Computed values

crystal  theory  remark  result
P4/nmm BiOCl(001) on Fddd Ag2SO4(011)  r2SCAN+rVV10  -  work per unit area to separate the interface into two free surfaces 0.425 J m⁻²; shortest nearest-neighbour distance across the interface 2.74 Å; interfacial dipole shift -0.422 eV
Fm-3m LaMg3(110) on Pnma Ca2Ge(011)  r2SCAN+rVV10 with HSE06 band edges  this method failed a lab check: a barrier's change between two metals on one substrate  electron barrier height 0.620 eV; hole barrier height 0.0747 eV